Simulation summary

cubic MgYPt4 (F-43m, #216), constrained to the MgYNi4 lattice / HSEsol / lowest Γ-point phonon frequency excluding acoustic modes (imaginary reported as negative): -80.28 1/cm
trigonal Al4N3P (P3m1, #156), 3 GPa / GGA-PBEsol (remark: without LO-TO splitting) / highest optical phonon frequency at Γ: 759 1/cm
tetragonal ZrIn2Al (I4/mmm, #139) / HSE06 / E_form: -0.36 eV atom⁻¹
orthorhombic AgHg2BSe3S (Pmn2_1, #31) / HSE06 / calculated bandgap: 1.03 eV
trigonal ScKTe2 (P-3m1, #164) / HSE06 / calculated Eg^dir: 2.064 eV
hexagonal BaPtGa (P6_3/mmc, #194) / GGA-PBEsol / E_form: -0.73 eV atom⁻¹
Y3GaN (Pm-3m) / LDA (remark: without LO-TO splitting) / highest optical phonon frequency at Γ: 469 1/cm
trigonal HfZr2S4Se2 (P-3m1, #164) / BEEF-vdW (remark: without LO-TO splitting) / highest optical phonon frequency at Γ: 318 1/cm
orthorhombic Cs4KClI4 (Immm, #71) / HSE06 (remark: doubtful: the cell and its end members may not have kept one structure) / Cs5ClI4–K5ClI4 mixing energy (Immm endmembers as reference): 6.206 meV atom⁻¹
L12 Pt3Ag, (001) biaxial strain, ε = +1.6% / GGA-PBEsol / DOS within ~0.2 eV of EF: 0.916 states/eV per atom / Fermi velocity averaged over the Fermi surface: 4.242 10⁵ m/s / E_strained − E_unstrained: 4.689 meV atom⁻¹ / mean biaxial stress (tension positive): 2.916 GPa
orthorhombic InGaAl2P4 (Amm2, #38) / HSE06 / calculated bandgap: 2.17 eV
NaLiS (F-43m) / MGGAC / calculated bandgap: 4.53 eV
rhombohedral ZrGe2N4 (R3m, #160) / PET-OMAD-S+D3(BJ) (machine-learned potential) / incompressibility: 203 GPa
tetragonal GaAl4P5 (I-4m2, #119) / PET-OMAD-S (machine-learned potential) / E_form: -0.53 eV atom⁻¹
BaSr2Cu6Ga3 (C2/m) / r²SCAN / E_form: -0.26 eV atom⁻¹
cubic NaYOsH6 (F-43m, #216) / HSE06 / calculated bandgap: 4.08 eV